Computed values

Calculations on the reaction Ni(CO)4 → Ni(CO)3* + CO (neutral ligand's displacement) on β-Si₃N₄(0001) substrate with reactive-site densities of 6.0 NH₂/nm² and 6.0 NH/nm² (1.50 nm² supercell) with r2SCAN+rVV10 yield a Bader charge on the reacting N atom in the transition state of -1.54 e, a Bader charge on the reacting Ni atom in the transition state of 0.60 e and a Bader charge on the reacting C atom in the transition state of 1.16 e.